Calculated properties

Task: estimate the r2SCAN+rVV10 result for Bi2SnLa4 (I-42d, #122).
Answer: mean atoms-in-molecules (AIM) basin volume for La 26.5 Å³, mean atoms-in-molecules (AIM) basin volume for Sn 43.3 Å³ and mean atoms-in-molecules (AIM) basin volume for Bi 44.1 Å³

Task: estimate the DFT (r2SCAN) result for Zn2Sr4Ba (Cmmm, #65).
Answer: mean atoms-in-molecules (AIM) basin volume for Ba 41.6 Å³, mean atoms-in-molecules (AIM) basin volume for Sr 34.1 Å³ and mean atoms-in-molecules (AIM) basin volume for Zn 49.7 Å³

Q: What does r2SCAN+rVV10 give for TaCl4 (C2/m)?
A: The mean atoms-in-molecules (AIM) basin volume for Ta is 11.9 Å³ and the mean atoms-in-molecules (AIM) basin volume for Cl is 27.3 Å³.

Q: What does DFT (r2SCAN) give for Zr3Ti2Ga3 (P63/mcm)?
A: The mean atoms-in-molecules (AIM) basin volume for Zr is 17.9 Å³, the mean atoms-in-molecules (AIM) basin volume for Ti is 12.4 Å³ and the mean atoms-in-molecules (AIM) basin volume for Ga is 23.7 Å³.

Q: What does DFT (r2SCAN) give for Ir2RhLa6N (R3, #146)?
A: The mean atoms-in-molecules (AIM) basin volume for La is 26.4 Å³, the mean atoms-in-molecules (AIM) basin volume for Rh is 31.4 Å³, the mean atoms-in-molecules (AIM) basin volume for Ir is 36.3 Å³ and the mean atoms-in-molecules (AIM) basin volume for N is 17.3 Å³.

Task: estimate the DFT (r2SCAN) result for ZnAuAg (Cm, #8).
Answer: mean atoms-in-molecules (AIM) basin volume for Ag 16.3 Å³, mean atoms-in-molecules (AIM) basin volume for Au 20.0 Å³ and mean atoms-in-molecules (AIM) basin volume for Zn 12.4 Å³

Q: What does DFT (r2SCAN) give for Al6Mg2Y (P6/mmm, #191)?
A: The mean atoms-in-molecules (AIM) basin volume for Y is 16.2 Å³, the mean atoms-in-molecules (AIM) basin volume for Mg is 6.7 Å³ and the mean atoms-in-molecules (AIM) basin volume for Al is 24.1 Å³.

Task: estimate the DFT (r2SCAN) result for In5Zn3Ba2 (P-4m2, #115).
Answer: mean atoms-in-molecules (AIM) basin volume for Ba 28.5 Å³, mean atoms-in-molecules (AIM) basin volume for Zn 22.1 Å³ and mean atoms-in-molecules (AIM) basin volume for In 28.7 Å³

Q: What does DFT (r2SCAN) give for HfCrCuS4 (P2_1/m, #11)?
A: The mean atoms-in-molecules (AIM) basin volume for Cu is 14.0 Å³, the mean atoms-in-molecules (AIM) basin volume for Cr is 9.9 Å³, the mean atoms-in-molecules (AIM) basin volume for Hf is 12.0 Å³ and the mean atoms-in-molecules (AIM) basin volume for S is 25.0 Å³.

Task: estimate the DFT (r2SCAN) result for AuNb4C2Sb (P-6m2, #187).
Answer: mean atoms-in-molecules (AIM) basin volume for Nb 13.1 Å³, mean atoms-in-molecules (AIM) basin volume for Au 23.9 Å³, mean atoms-in-molecules (AIM) basin volume for C 11.7 Å³ and mean atoms-in-molecules (AIM) basin volume for Sb 23.8 Å³

Task: estimate the DFT (r2SCAN) result for Nb12Sn3Ge (Pmmm).
Answer: mean atoms-in-molecules (AIM) basin volume for Nb 17.2 Å³, mean atoms-in-molecules (AIM) basin volume for Sn 22.2 Å³ and mean atoms-in-molecules (AIM) basin volume for Ge 19.4 Å³

Task: estimate the DFT (r2SCAN) result for Ru4VTa3 (Pmmm, #47).
Answer: mean atoms-in-molecules (AIM) basin volume for Ta 13.2 Å³, mean atoms-in-molecules (AIM) basin volume for V 10.4 Å³ and mean atoms-in-molecules (AIM) basin volume for Ru 18.1 Å³

Q: What does r2SCAN+U give for CoZnTe3O8 (C2, #5)?
A: The mean atoms-in-molecules (AIM) basin volume for Zn is 9.3 Å³, the mean atoms-in-molecules (AIM) basin volume for Co is 9.7 Å³, the mean atoms-in-molecules (AIM) basin volume for Te is 19.9 Å³ and the mean atoms-in-molecules (AIM) basin volume for O is 14.1 Å³.

Q: What does r2SCAN+rVV10 give for C22H24O16Pr2 (P-1)?
A: The mean atoms-in-molecules (AIM) basin volume for Pr is 16.4 Å³, the mean atoms-in-molecules (AIM) basin volume for H is 5.2 Å³, the mean atoms-in-molecules (AIM) basin volume for C is 9.0 Å³ and the mean atoms-in-molecules (AIM) basin volume for O is 16.3 Å³.

Q: What does DFT (r2SCAN) give for ZrAgAuZn (F-43m)?
A: The mean atoms-in-molecules (AIM) basin volume for Zr is 14.2 Å³, the mean atoms-in-molecules (AIM) basin volume for Ag is 17.9 Å³, the mean atoms-in-molecules (AIM) basin volume for Au is 22.4 Å³ and the mean atoms-in-molecules (AIM) basin volume for Zn is 15.6 Å³.

Task: estimate the DFT (r2SCAN) result for Ge3Ir2Te3 (R-3).
Answer: mean atoms-in-molecules (AIM) basin volume for Ge 18.1 Å³, mean atoms-in-molecules (AIM) basin volume for Ir 21.4 Å³ and mean atoms-in-molecules (AIM) basin volume for Te 28.1 Å³